Computed values

crystal & space group & system & experimental value & functional & result \\
\hline
IrCu6 & R-3m & - & - & r2SCAN meta-GGA & density 11.27 g/cc; nearest-neighbor distance averaged over all atoms 2.526 angstrom; unit-cell parameter a 2.597 angstrom; cell parameter along the c axis 43.41 angstrom; average of the 12 shortest interatomic distances from the Cu site 2.568 angstrom \\
BaTeF6 & C2 & - & - & DFT (PBEsol) & density 4.688 g/cc; unit-cell parameter a 7.090 angstrom; cell parameter along the b axis 6.471 angstrom; cell parameter along the c axis 6.214 angstrom; β (conventional cell) 109.7 deg \\
Ca2Ag2Bi2Se3S3 & Pm & - & - & r2SCAN meta-GGA & density 5.582 g/cc; nearest-neighbor distance averaged over all atoms 2.695 angstrom; unit-cell parameter a 7.255 angstrom; cell parameter along the b axis 4.139 angstrom; cell parameter along the c axis 10.63 angstrom; β (conventional cell) 102.6 deg \\
GeMgO5Sn & C2/c & - & - & r2SCAN meta-GGA & density 5.160 g/cc; nearest-neighbor distance averaged over all atoms 1.853 angstrom; unit-cell parameter a 6.506 angstrom; cell parameter along the b axis 8.752 angstrom; cell parameter along the c axis 7.269 angstrom; β (conventional cell) 113.1 deg \\
CrF6Hf & R-3 & - & - & DFT (PBEsol) & density 4.302 g/cc; nearest-neighbor distance averaged over all atoms 1.999 angstrom; unit-cell parameter a 5.725 angstrom; cell parameter along the c axis 14.05 angstrom; average of the 6 shortest interatomic distances from the Cr site 2.068 angstrom \\
CoNiPd2 & P-6m2 & - & - & DFT (PBEsol) & density 10.74 g/cc; nearest-neighbor distance averaged over all atoms 2.586 angstrom; unit-cell parameter a 2.655 angstrom; cell parameter along the c axis 16.74 angstrom; average of the 12 shortest interatomic distances from the Pd site 2.624 angstrom \\
PbSn4 & P-3m1 & - & - & DFT (PBEsol) & density 8.337 g/cc; nearest-neighbor distance averaged over all atoms 3.296 angstrom; unit-cell parameter a 3.403 angstrom; average of the 12 shortest interatomic distances from the Sn site 3.365 angstrom \\
CdMgTe6Zn4 & P3m1 & - & - & HSE06 hybrid DFT & density 5.237 g/cc; nearest-neighbor distance averaged over all atoms 2.687 angstrom; unit-cell parameter a 4.413 angstrom; cell parameter along the c axis 21.88 angstrom; average of the 4 shortest interatomic distances from the Cd site 2.796 angstrom \\
AuCaCdLa & F-43m & - & - & DFT (PBEsol) & density 7.834 g/cc; nearest-neighbor distance averaged over all atoms 3.227 angstrom; unit-cell parameter a 7.454 angstrom; average of the 8 shortest interatomic distances from the Cd site 3.227 angstrom \\
CaO & - & -1.2% biaxial strain in the (110) plane & unstrained CaO (Fm-3m): density 3.4 g/cm³ (298 K) & HSE06 hybrid DFT & density 3.431 g/cc; nearest-neighbor distance averaged over all atoms 2.370 angstrom; shortest O–neighbor distance in the first coordination shell 2.370 angstrom; distance from oxygen to the furthest atom in its first coordination sphere 2.393 angstrom; strain perpendicular to the (110) plane 0.686 % \\
C6H6In2Cl2Se4 & P-1 & at 1 GPa & - & HSE06+D3 & density 3.364 g/cc; nearest-neighbor distance averaged over all atoms 1.475 angstrom; mean first-shell distance at the Cl site 1.729 angstrom \\
BiIn2Te6Ti & Cm & - & - & r2SCAN+D3(BJ) & density 6.650 g/cc; nearest-neighbor distance averaged over all atoms 2.861 angstrom; unit-cell parameter a 20.54 angstrom; cell parameter along the b axis 4.152 angstrom; cell parameter along the c axis 7.376 angstrom; β (conventional cell) 96.21 deg \\